First-principles data

We ran r2SCAN on BaPdGaGe2 (space group I-4m2) and found that its CIELAB lightness is 79, its a* value is 2, its b* value is 2 and its CIE 1976 a,b chroma is 3.

We ran r2SCAN on AlNiMg (space group Imma) and found that its CIELAB lightness is 79, its a* value is 2, its b* value is 2 and its CIE 1976 a,b chroma is 3.